{"formula": "CICl2F3", "sg": "Cmce, orthorhombic", "xc": "r2SCAN+rVV10", "average volume per atom [Å3/atom]": 20.4}